Calculated properties

With HSE06 ΔSCF on r²SCAN+rVV10 geometries, we obtain for a Cl atom (bonded to Si of the surface) of reacted BCl3 (split into CH3BCl2 (with CH3 from the slab, with no bond to the surface) and Cl (on Si)) on α-cristobalite SiO₂ (101) with a trimethylsiloxy grafting density of 2.4 nm⁻² and a surface OH density of 2.4 nm⁻² (θ = 0.61 nm⁻²) (remark: its lab check passed, but had no case like this; one of several forms of this termination; other products may be lower) a binding energy E_b of the chlorine 2p3/2 level with respect to the vacuum level of the surface without adsorbates (calibrated to one measured line) of 204.41 eV.
With scalar-relativistic r²SCAN, we obtain for the O + F system (two neutral atoms in free space) (lowest electronic state found, unrestricted calculation) an expectation value of the total spin-squared operator S² at r = 0.8 Å of 0.75, an expectation value of the total spin-squared operator S² at r = 0.9 Å of 0.75, an expectation value of the total spin-squared operator S² at r = 1 Å of 0.75, an expectation value of the total spin-squared operator S² at r = 1.1 Å of 0.75 and an expectation value of the total spin-squared operator S² at r = 1.2 Å of 0.75.
Calculations on O/Rh(100) with 13.9 O atoms nm⁻² adsorbed on the originally clean surface (1.15 nm² supercell) with r²SCAN+rVV10 (remark: a rebuilt layer, which a real surface needn't reach; its electronic state is in doubt) yield a broken back-bond count per simulation cell of 16.
Calculations on a single Ru adatom on W(110) covered by one pseudomorphic Pt layer with RPBE (remark: the same calculation in r2SCAN+rVV10 missed its lab check on metal adatoms; the added element's arrangement is assumed) yield an atomic adsorption energy with respect to the isolated atom (negative means binding) of -3.470 eV.